1. InGaZnO4 in the amorphous phase, O atom (neighbours Ga at 1.89 Å (which has 4 O), Zn at 2.06 Å (4 O), Zn at 2.08 Å (3 O), In at 2.17 Å (5 O); 2.83 Å from the defect) at interstitial H (charge -1; as H on metal; nearest metals Zn at 1.6 Å, Zn at 1.7 Å, Zn at 3.0 Å, Ga at 3.1 Å and Zn at 3.2 Å): LAK on r2SCAN geometries (remark: such values missed their lab check; a learned potential made the glass; usually not the lowest form at this charge) C_Q (e²qQ/h) of ¹⁷O 2.50 MHz, EFG asymmetry parameter η 0.51
2. amorphous In-Ga-Zn oxide (In:Ga:Zn = 10:1:1), O atom (neighbours Ga at 1.90 Å (which has 4 O), In at 2.10 Å (5 O), In at 2.22 Å (5 O), In at 2.32 Å (6 O); 2.71 Å from the defect) at an O vacancy holding one H (charge +1; as H on metal; the missing O was bonded to 3 In; nearest metals In at 2.1 Å, In at 2.3 Å, In at 2.4 Å, In at 2.9 Å and Zn at 3.2 Å): LAK on r2SCAN geometries (remark: such values missed their lab check; a learned potential made the glass) C_Q (e²qQ/h) of ¹⁷O 3.17 MHz, EFG asymmetry parameter η 0.14
3. amorphous GaZnO_x (Ga/Zn = 1/2), O atom (bonded to 1 Ga and 3 Zn at 1.87 to 2.18 Å), pristine structure from quench run 1: LAK on r2SCAN geometries (remark: such values missed their lab check; a learned potential made the glass) C_Q (e²qQ/h) of ¹⁷O 1.51 MHz
4. amorphous In-Ga-Zn-O (In:Ga:Zn = 3:1:1), O atom (bonded to 4 In at 2.14 to 2.30 Å), pristine structure from quench run 2: LAK on r2SCAN geometries (remark: such values missed their lab check; a learned potential made the glass) C_Q (e²qQ/h) of ¹⁷O -1.37 MHz